First-principles data

ScI3 (space group R-3), I vacancy
functional: DD-RSH-CAM
donor level (1+/0) above E_v: 3.08 eV
donor level (1+/0) below E_c: 0.89 eV
acceptor level (0/1−) above E_v: 3.27 eV
acceptor level (0/1−) below E_c: 0.71 eV

HfZrO4 (space group Pc), Al on Hf's site next to Ti on Hf's site, an ordered alloy
functional: r²SCAN
remark: Al_Hf–Ti_Hf can rearrange into a lower defect
acceptor level (0/1−) above E_v: 0.39 eV
double acceptor level (1−/2−) above E_v: 3.51 eV
triple acceptor level (2−/3−) above E_v: 4.35 eV

Ag2Ga2Se3S (space group C2), Ag vacancy
functional: r2SCAN with HSE06 band edges
acceptor level (0/1−) above E_v: 0.06 eV
acceptor level (0/1−) below E_c: 1.59 eV

Bi6TeO12 (space group R-3), O-site F, crystallographic site 18f, atomic coordinates (0.04, 0.2, 0.39)
functional: r2SCAN+rVV10 with HSE06 band edges
transition level (1+/1−) above E_v: 2.30 eV
transition level (1+/1−) below E_c: 1.23 eV

orthorhombic Zr2WO4(PO4)2, O vacancy, Wyckoff position 8d at (0.03, 0.17, 0.42)
functional: HSE06
remark: further charges may be stable
transition level (2+/0) above E_v: 3.21 eV
transition level (2+/0) below E_c: 2.07 eV

SrZnAsF (space group P4/nmm), Zn vacancy
functional: HSE06
double acceptor level (1−/2−) above E_v: 0.16 eV
double acceptor level (1−/2−) below E_c: 1.34 eV

rutile MgF2, F-site O
functional: r2SCAN with HSE06 band edges
donor level (1+/0) above E_v: 1.33 eV
donor level (1+/0) below E_c: 8.14 eV
acceptor level (0/1−) above E_v: 5.16 eV
acceptor level (0/1−) below E_c: 4.32 eV

Tl3VSe4 (space group I-43m), Tl vacancy
functional: HSE06
remark: further charges may be stable
acceptor level (0/1−) above E_v: 0.24 eV
acceptor level (0/1−) below E_c: 2.07 eV

Mg2CdO3 (space group P-3m1), interstitial Mg
functional: DD-RSH-CAM
remark: further charges may be stable
double donor level (2+/1+) above E_v: 3.25 eV
double donor level (2+/1+) below E_c: 1.75 eV
donor level (1+/0) above E_v: 4.22 eV
donor level (1+/0) below E_c: 0.77 eV

MgAgAs-type ScAuSn, H at an interstitial site
functional: DD-RSH-CAM
acceptor level (0/1−) above E_v: 0.03 eV
acceptor level (0/1−) below E_c: 0.09 eV

Bi3In5S12 (space group C2/m), interstitial H
functional: HSE06
remark: further charges may be stable
transition level (1+/1−) above E_v: 2.05 eV
transition level (1+/1−) below E_c: 0.04 eV

Mg2InPN4 (space group Pmn2_1), N vacancy, Wyckoff position 4b at (0.21, 0.82, 0.1)
functional: DD-RSH-CAM
triple donor level (3+/2+) above E_v: 1.07 eV
triple donor level (3+/2+) below E_c: 2.83 eV
double donor level (2+/1+) above E_v: 1.13 eV
double donor level (2+/1+) below E_c: 2.78 eV
donor level (1+/0) above E_v: 2.95 eV
donor level (1+/0) below E_c: 0.96 eV

BeTe (space group F-43m), Te-site Sb
functional: HSE06
remark: further charges may be stable
acceptor level (0/1−) above E_v: 0.58 eV
acceptor level (0/1−) below E_c: 2.11 eV

BaSc2Si3O10 (space group P2_1/m), Sc-site Zr
functional: HSE06
donor level (1+/0) above E_v: 5.50 eV
donor level (1+/0) below E_c: 1.34 eV
acceptor level (0/1−) above E_v: 6.26 eV
acceptor level (0/1−) below E_c: 0.57 eV

Zn2Te3O8 (space group C2/c), F on O's site, site 8f at 0.2 0.39 0.19
functional: HSE06
transition level (1+/1−) above E_v: 3.27 eV
transition level (1+/1−) below E_c: 1.48 eV

stannite-type CuZn2GaSe4, Zn vacancy
functional: r2SCAN with HSE06 band edges
remark: further charges may be stable
double acceptor level (1−/2−) above E_v: 0.40 eV
double acceptor level (1−/2−) below E_c: 1.40 eV

orthorhombic GeS2, S vacancy, Wyckoff position 16b at (0.06, 0.37, 0.82)
functional: DD-RSH-CAM
transition level (2+/0) above E_v: 1.54 eV
transition level (2+/0) below E_c: 2.84 eV
acceptor level (0/1−) above E_v: 3.04 eV
acceptor level (0/1−) below E_c: 1.34 eV
double acceptor level (1−/2−) above E_v: 3.32 eV
double acceptor level (1−/2−) below E_c: 1.06 eV

kesterite Ag2ZnSiSe4, Zn-on-Si antisite defect
functional: r2SCAN with HSE06 band edges
remark: further charges may be stable
double acceptor level (1−/2−) above E_v: 1.09 eV
double acceptor level (1−/2−) below E_c: 0.88 eV

chalcopyrite MgGeAs2, Ge vacancy
functional: r2SCAN with HSE06 band edges
remark: further charges may be stable
double donor level (2+/1+) above E_v: 0.20 eV
double donor level (2+/1+) below E_c: 1.30 eV
donor level (1+/0) above E_v: 0.21 eV
donor level (1+/0) below E_c: 1.30 eV
transition level (0/2−) above E_v: 1.30 eV
transition level (0/2−) below E_c: 0.21 eV

β-Si3N4, Si-site Ti
functional: HSE06
remark: further charges may be stable
acceptor level (0/1−) above E_v: 3.58 eV
acceptor level (0/1−) below E_c: 2.18 eV
double acceptor level (1−/2−) above E_v: 5.61 eV
double acceptor level (1−/2−) below E_c: 0.16 eV

AgInS2 (space group Pna2_1), S vacancy, on the 4a site, fractional coordinates 0.09, 0.13, 0.38
functional: HSE06
transition level (2+/0) above E_v: 0.62 eV
transition level (2+/0) below E_c: 0.99 eV

Y2OS2 (space group P2_1/c), interstitial O
functional: r2SCAN with HSE06 band edges
transition level (2+/0) above E_v: 0.43 eV
transition level (2+/0) below E_c: 3.15 eV
transition level (0/2−) above E_v: 1.80 eV
transition level (0/2−) below E_c: 1.78 eV

wurtzite-stannite Cu2ZnSiS4, S-site N, on the 2a site, fractional coordinates 0, 0.68, 0.34
functional: DD-RSH-CAM
remark: further charges may be stable
acceptor level (0/1−) above E_v: 1.36 eV
acceptor level (0/1−) below E_c: 1.94 eV

La2Pd2O5 (space group P4_2/m), Pd vacancy
functional: r2SCAN with HSE06 band edges
remark: further charges may be stable
double acceptor level (1−/2−) above E_v: 0.77 eV
double acceptor level (1−/2−) below E_c: 2.11 eV

anatase TiO2, Ti-site Al complexed with Ti-site Mg
functional: r²SCAN
remark: the host may rearrange around Al_Ti–Mg_Ti(0)
transition level (0/3−) above E_v: 0.67 eV

AgIn2PSe2 (space group I-4m2), P-on-Se antisite defect
functional: r2SCAN+rVV10 with HSE06 band edges
acceptor level (0/1−) above E_v: 0.67 eV
acceptor level (0/1−) below E_c: 0.18 eV

Ag4HgGe2S7 (space group Cc), S vacancy, on the 4a site, fractional coordinates 0.39, 0.19, 0.61
functional: DD-RSH-CAM
remark: further charges may be stable
transition level (2+/0) above E_v: 0.77 eV
transition level (2+/0) below E_c: 1.26 eV

La3InO6 (space group Cmc2_1), interstitial O
functional: r2SCAN with HSE06 band edges
double donor level (2+/1+) above E_v: 0.65 eV
double donor level (2+/1+) below E_c: 3.63 eV
donor level (1+/0) above E_v: 0.91 eV
donor level (1+/0) below E_c: 3.37 eV
transition level (0/2−) above E_v: 2.08 eV
transition level (0/2−) below E_c: 2.20 eV

SrCaMgSbAs (space group Cmc2_1), As-site C
functional: HSE06
acceptor level (0/1−) above E_v: 0.52 eV
acceptor level (0/1−) below E_c: 1.04 eV

pyrite-type RuS2 (space group Pa-3), S-site Cl
functional: r2SCAN with HSE06 band edges
donor level (1+/0) above E_v: 1.43 eV
donor level (1+/0) below E_c: 0.30 eV

enargite-type Cu3PS4, S-site As, Wyckoff position 4b at (0.24, 0.67, 0.62)
functional: r2SCAN with HSE06 band edges
acceptor level (0/1−) above E_v: 0.33 eV
acceptor level (0/1−) below E_c: 1.91 eV

olivine-type Mg2SiS4 (space group Pnma), Si on S's site, site 8d at 0.17 0.52 0.25
functional: HSE06
remark: further charges may be stable
acceptor level (0/1−) above E_v: 2.59 eV
acceptor level (0/1−) below E_c: 1.44 eV
double acceptor level (1−/2−) above E_v: 3.38 eV
double acceptor level (1−/2−) below E_c: 0.64 eV